MS-B86bl predicts that a neutral Mg-on-Sn antisite in MgIn2SnO6 in R3 (40-atom cell, from the pure elements) (remark: doubtful: it includes the strain energy of another functional's geometry) has a defect formation enthalpy ΔHf of 2.11 eV.
MACE-MPA-0 (machine-learned potential) predicts that AlCoCu4Pt in Pm has an aggregate shear-wave velocity VS of 2.439 km s⁻¹ and a θD from elastic constants of 347.2 K.
HISS predicts that BrN3Pb in Pnma (remark: doubtful) has a CBM effective mass of 0.60 m_0.
PBEsol predicts that Mg3Ru2PtSn3 in P-62m has a V/N of 17.5 Å^3/atom.
PBEsol gives the point defect Ti_Nb (11-fold site) in Nb5Si3 in Fmmm (1/20 substitution) a DOS within ~0.4 eV of EF of 0.407 states/eV per atom.
WC predicts that AsBa4Bi2H4Mg4Sb in Pm has a formation energy of -0.81 eV per atom.
r2SCAN+rVV10 gives the point defect Xe_i^{×} in Cr2GeMnSe6 in R3 (30-site supercell) a DOS within ~0.4 eV of EF of 0.316 states/eV per atom, an electron spin polarization in an energy window around EF of 58.13 %, a net μ_spin per cell of 29.37 Bohr magnetons and a max. atomic spin moment ms of 4.239 Bohr magnetons.
rev-vdW-DF2 predicts that H6Li2O6Pt in P-3 has a V/N of 7.4 Å^3/atom.